When an added cobalt atom in amorphous silicon oxycarbide with 9% C and no H (average of the lowest-energy sites of the cells) is calculated with PBEsol on r2SCAN geometries (remark: not checked against measurements; the glass is a bond-switching model; an electronic state is unsure; this method may prefer other sites), the donor level (+1/0) above E<sub>v</sub> is 2.01 eV and the acceptor level (0/-1) above E<sub>v</sub> is 3.40 eV.
We ran r2SCAN+rVV10 on a bilayer of GaSe-type In2SSe (Se-In-In-S from the bottom) on GaSe-type In2SSe (S-In-In-Se from the bottom) midway between AbbA BaaB and AbbA CbbC stacking (sites lettered from the bottom, anions in capitals) (remark: not checked against measurements) and found that its E − E(AbbA BaaB) is 17.68 meV per unit cell and its vertical separation between the closest atomic planes of neighboring layers is 3.286 Å.